m-HfO₂, Br_O, defect charge +1, O site with CN = 3, host d(O–Hf) = 2.04–2.14 Å
functional: DFT-r2SCAN
Hf Bader charge (mean of 2 atoms, 2.5 Å from defect centre): 2.55 e
net Bader charge of one oxygen atom located 2.6 Å from the centre of the defect: -1.29 e
net Bader charge of one hafnium atom located 2.7 Å from the centre of the defect: 2.60 e
q_Bader(O) for one atom 2.7 Å from the defect center (lower of 2 distinct values at this distance): -1.36 e
q_Bader(O) for one atom 2.7 Å from the defect center (higher of 2 distinct values at this distance): -1.30 e
net Bader charge of one oxygen atom located 2.8 Å from the centre of the defect: -1.35 e